Computed values

SnS-type monolayer of SnS in its polar form, doped by two symmetric gates, carriers at 300 K, atoms held fixed by LDA (remark: not checked against measurements; rough if the carriers fill a light pocket) => height of the Fermi level above the top of the valence band at 10×10¹³ holes per square centimeter -196 meV, height of the Fermi level above the top of the valence band at 3×10¹³ holes per square centimeter -103 meV, height of the Fermi level above the top of the valence band at 1×10¹³ holes per square centimeter -30 meV, μ − E_CBM at an areal electron density of 1×10¹³ cm⁻² 13 meV, μ − E_CBM at an areal electron density of 3×10¹³ cm⁻² 78 meV